Task: estimate the PBEsol result for a lead atom occupying an antimony lattice site (site 1 of 3) in orthorhombic Ba₂AgZn₃Sb₄ (C222) (1 of 12 replaced).
Answer: electronic density of states near the Fermi level (within about 0.4 eV) 0.255 states/eV per atom

Task: estimate the r²SCAN+D3(BJ)-ATM result for monoclinic TiMo₃S₅Se₃ (Cm).
Answer: electronic density of states near the Fermi level (within about 0.4 eV) 0.294 states/eV per atom